Computed values

Q: What does SCAN give for a neutral Te vacancy in ZnTe (F-43m) (32-atom cell, Te-rich) (remark: doubtful: it includes the strain energy of another functional's geometry)?
A: The formation energy is 3.3 eV.

Task: estimate the r²SCAN result for a neutral vacant Cd site in Cd3ZnS4 (P-43m) (supercell size: 32 atoms, reference: pure elements).
Answer: formation energy 4.4 eV